Crystal & Space group & Theory & Remark & Magnetic moment per atom [μB per atom] \\
\hline
Ba3In2P4 & C2/c & r²SCAN & - & 0.0 \\
quadruple perovskite Mn$_4$Cu$_3$TmO$_{12}$ & Im-3 & r²SCAN & 4f moments left out & 0.5 \\